Calculated properties

Co4Ni3Pt3 (space group Cmmm) by HSE06 (remark: doubtful: it includes the strain energy of another functional's geometry) → ΔH<sub>f</sub> -0.30 eV/atom
W4Te3Se9 (space group P1) by HSE06 (remark: doubtful: it includes the strain energy of another functional's geometry) → ΔH<sub>f</sub> -0.16 eV/atom
Ra2TlTaO6 (space group Fm-3m) by HSE06 → ΔH<sub>f</sub> -2.40 eV/atom
Zr6Co6LiNi2 (space group Immm) by SOGGA (remark: doubtful: it includes the strain energy of another functional's geometry) → ΔH<sub>f</sub> -0.26 eV/atom